Simulation summary

* AuYSi in P6_3mc: r2SCAN meta-GGA density of states within about 0.4 eV of the Fermi level 0.384 states/eV per atom
* Ga7Fe5Zr in C2: r2SCAN meta-GGA density of states within about 0.4 eV of the Fermi level 0.445 states/eV per atom, spin polarisation near the Fermi level -21.05 %, largest spin moment on one atom 2.719 μB
* Co4InS8 in F-43m, neutral Co-on-S antisite (3-fold site), 26-atom cell: HSE06 hybrid DFT density of states within about 0.4 eV of the Fermi level 0.209 states/eV per atom, spin polarisation near the Fermi level 24.12 %, net spin moment of the cell 1.076 μB, largest spin moment on one atom 2.145 μB
* Al3NiSr3Ge2 in P-62m, Sn on the Al site (Sn_Al), 11.1% Sn doping: DFT-LDA density of states within about 0.4 eV of the Fermi level 0.434 states/eV per atom
* AlMn5Nb4 in P4/mmm, neutral Mn vacancy (V_Mn) (next to 6 Mn and 8 Nb), 40 atoms/cell: DFT (PBEsol) density of states within about 0.4 eV of the Fermi level 0.846 states/eV per atom, spin polarisation near the Fermi level -22.25 %, largest spin moment on one atom 1.364 μB
* Ti9InAl2 in P4/mmm, neutral Ti vacancy (site 2 of 4), 24-atom cell: r2SCAN meta-GGA density of states within about 0.4 eV of the Fermi level 1.181 states/eV per atom
* CsCl-type ruthenium monosilicide: TASK density of states within about 0.4 eV of the Fermi level 0.150 states/eV per atom
* Fe10ZrSi2 in C2/m: DFT (PBEsol) (remark: doubtful: it relaxed to a cell whose proportions differ from the given one's by over 8%) density of states within about 0.4 eV of the Fermi level 1.001 states/eV per atom, spin polarisation near the Fermi level -15.11 %, largest spin moment on one atom 2.135 μB